HSE06-D3(BJ)//r2SCAN+rVV10 gives the reaction BH3(g) → BH2* + H* (dissociative adsorption) at the two atoms of the upper terrace's last dimer (bare Si and bare Si) on clean vicinal Si(001)-2×1 with rebonded SB steps (4.73 nm² surface cell) (remark: not checked against measurements; the steps were kept buckled, though a level form with spins is lower in some methods) a ΔE_ads before reaction (negative if bound) of -2.12 eV and an energy of the product relative to the separated reactants of -2.03 eV.
ωB97M-V//r2SCAN+rVV10 with a CCSD(T) cluster correction gives the reaction O-SiHMe(OEt)* + H2O → O-SiHMe(OH)* + EtOH (co-reactant's ligand exchange; following O-H* + SiHMe(OEt)2 → O-SiHMe(OEt)* + EtOH; the grafted Si is bonded to one O of the surface) on a-SiO2 surface, OH coverage 4.1 nm⁻² (1.45 nm² surface cell) (remark: not checked against measurements; one patch of a glass that a learned potential made) a ΔE_ads before reaction (negative if bound) of -0.42 eV, an energy of the separated products relative to the separated reactants of 0.32 eV, a reaction energy to the adsorbed product state, referenced to the separated reactants, before desorption of -0.13 eV and an E_des of the gaseous product of 0.45 eV.